Calculated properties

A Ga atom (bonded to 4 O; 3.05 Å from the defect) at an O vacancy holding two H (charge 0; as two H on metals; the missing O was bonded to 2 In, 1 Ga and 1 Zn; nearest metals Zn at 1.9 Å, Ga at 2.1 Å, In at 2.5 Å, In at 3.1 Å and In at 3.6 Å) in amorphous 3:2:1 indium-gallium-zinc oxide was studied in HSE06 on r2SCAN geometries (remark: such values missed their lab check; a learned potential made the glass; the sign means little, as η is near 1), where its ⁷¹Ga QCC (C_Q) equals -17.4 MHz.